triclinic KBi₂Cl₇ (P1, no. 1) was studied in HSE06, where its calculated band gap equals 3.7 eV.
Pb2P2Se6 (P21/c) was studied in HSE06+D3, where its calculated band gap equals 2.2 eV. As measured, Pb2P2Se6 (P21/c) has a band gap of 1.88 eV (monoclinic, indirect).
BeSiP2 (P-4m2) was studied in HSE06, where its calculated band gap equals 1.7 eV.
trigonal TlLuZr₃S₈ (P3̄m1, no. 164) was studied in HSE06, where its calculated band gap equals 2.0 eV.
Within DD-RSH-CAM with spin-orbit coupling, ZnInGaS4 (R3m) is found to have a calculated band gap of 1.2 eV.
monoclinic MgRh₂B₂ (C2/c, no. 15) was studied in r2SCAN, where its calculated band gap equals 0.0 eV.
Within HSE06, orthorhombic ErSI (Pmmn, no. 59) (remark: 4f levels left out) is found to have a calculated band gap of 3.4 eV.
cubic Li₃AgI₄ (P4̄3m, no. 215) was studied in HSEsol, where its calculated band gap equals 4.2 eV.